Computed values

HSE06 + SOC predicts that the In0.4375Ga0.5625As0.5Sb0.5/AlSb heterojunction, pseudomorphic on InAs(001) has a ΔEc (AlSb relative to In0.4375Ga0.5625As0.5Sb0.5) of 0.921 eV, a ΔEv (In0.4375Ga0.5625As0.5Sb0.5 relative to AlSb) of 0.165 eV, a calculated Eg(In0.4375Ga0.5625As0.5Sb0.5) of 0.334 eV and a calculated Eg(AlSb) of 1.42 eV.
r2SCAN+rVV10 gives C2/m Ni3Sn4(100) on Cc Cu2SiSe3(010) (remark: this method failed a lab check: work of separation) a work of separation of 1.71 J/m².
HSE06 + SOC gives the InxGa1−xAs (x = 0.5)/GaAs1−xSbx (x = 0.4375) heterojunction, pseudomorphic on InP(001) a ΔEc (GaAs0.5625Sb0.4375 relative to In0.5Ga0.5As) of 0.383 eV, a ΔEv (In0.5Ga0.5As relative to GaAs0.5625Sb0.4375) of -0.344 eV, a calculated Eg(In0.5Ga0.5As) of 0.652 eV and a calculated Eg(GaAs0.5625Sb0.4375) of 0.690 eV.
r2SCAN+rVV10 with HSE06 band edges predicts that I41/a CaWO4(001) on P63mc CdSe(11-20) has a ΔEv (CaWO4 relative to CdSe) of -2.81 eV and a ΔEc (CaWO4 relative to CdSe) of 1.32 eV.
r2SCAN+rVV10 with HSE06 band edges predicts that the trigonal La2O3(0001)/Bi2Te3(0001) heterointerface has a ΔEv (La2O3 relative to Bi2Te3) of -1.36 eV and a ΔEc (La2O3 relative to Bi2Te3) of 3.66 eV.
r2SCAN+rVV10 with HSE06 band edges gives Fm-3m CaS(100) on I4/mmm Th2N2Te(102) a ΔEv (CaS relative to Th2N2Te) of -1.76 eV and a ΔEc (CaS relative to Th2N2Te) of -0.406 eV.
r2SCAN+rVV10 predicts that ordered CaGe0.75Si0.25 (#6) (partner: GaN(10-10)) has a W_adh with GaN(10−10) (DFT, r²SCAN+rVV10) of 2.13 J/m² and a r2SCAN+rVV10 wetting ratio with GaN(10−10) of 1.32.
r2SCAN+rVV10 gives LiCl(100)/Rb2Se3(010) a work of separation of 0.315 J/m², a shortest interatomic distance across the interface of 2.62 angstrom and an interface dipole of 0.896 eV.
r2SCAN+rVV10 gives 2L-MoS2 (remark: this method failed a lab check: work of separation) a work of separation of 0.346 J/m².
DFT (r2SCAN) gives HfTaC2 (#194) a cell volume per atom of 12 Å³/atom.
r2SCAN+rVV10 with HSE06 band edges predicts that F-43m ScPdSb(100) on Fd-3m Ge(100) has a ΔEv (ScPdSb relative to Ge) of 0.0789 eV and a ΔEc (ScPdSb relative to Ge) of -0.192 eV.
r2SCAN+rVV10 predicts that Ag(100)/SrS(100) (remark: this method failed a lab check: work of separation) has a work of separation of 0.757 J/m².
r2SCAN+rVV10 predicts that HfSi(210)/BP(100) has a shortest interatomic distance across the interface of 1.96 angstrom and an interface dipole of -0.462 eV.
DFT-PBEsol predicts that Hf5Si3N (#193) has a calculated band gap of 0.0 eV.
r2SCAN+rVV10 predicts that V(110) on SrO-terminated SrTiO3(001) (cubic perovskite type) (remark: this method failed a lab check: a work of adhesion's change between two substrates) has a work of separation of 1.53 J/m², a Wad (capped at 2γ_metal) of 1.53 J/m² and a θc of 118 deg.
HSE06 + SOC gives In0.25Ga0.75Sb/In0.3125Al0.6875As on GaAs0.258Sb0.742(001) a ΔEc (In0.3125Al0.6875As relative to In0.25Ga0.75Sb) of 0.00733 eV, a ΔEv (In0.25Ga0.75Sb relative to In0.3125Al0.6875As) of 1.00 eV, a calculated Eg(In0.25Ga0.75Sb) of 0.463 eV and a calculated Eg(In0.3125Al0.6875As) of 1.47 eV.
r2SCAN+rVV10 gives monolayer PtTe2 stacked on monolayer PtS2 an interface binding energy of 14.8 meV/Å², an interlayer separation of 3.54 angstrom and an interface dipole of -0.197 eV.
r2SCAN+rVV10 with HSE06 band edges predicts that the tetragonal ZrO2(001)/Rb2CaH4(001) heterointerface has a ΔEv (ZrO2 relative to Rb2CaH4) of -2.82 eV and a ΔEc (ZrO2 relative to Rb2CaH4) of -1.56 eV.
r2SCAN+rVV10 predicts that CuAlS2(110)/hexagonal CdS(11-20) has a work of separation of 0.426 J/m², a shortest interatomic distance across the interface of 2.29 angstrom and an interface dipole of 0.510 eV.
r2SCAN+rVV10 gives Ag(111) on Sc2Si2O7(111) (thortveitite type) (remark: this method failed a lab check: a work of adhesion's change between two substrates) a work of separation of 0.600 J/m², a Wad (capped at 2γ_metal) of 0.596 J/m² and a θc of 121 deg.
r2SCAN+rVV10 with HSE06 band edges gives the RbI(100)/KI(100) heterointerface a ΔEv (RbI relative to KI) of -0.186 eV and a ΔEc (RbI relative to KI) of -0.291 eV.
r2SCAN+rVV10 predicts that NdTe(100)/AlN(10-10) (remark: this method failed a lab check: work of separation) has a work of separation of 1.22 J/m².
r2SCAN+rVV10 predicts that P4/mmm TiAl(110) on Fm-3m MgO(100) (remark: this method failed a lab check: work of separation) has a work of separation of 0.645 J/m².
r2SCAN+rVV10 gives c-BN(110)/WO3(001) a work of separation of 0.522 J/m², a shortest interatomic distance across the interface of 1.58 angstrom and an interface dipole of 0.584 eV.